First-principles data

ZrK7P4 (space group Pmn2_1); r2SCAN+rVV10; net magnetic moment μ 0.08 Bohr magnetons per atom
CrRb2Se3 (space group Cmcm); r2SCAN+rVV10; net magnetic moment μ 0.33 Bohr magnetons per atom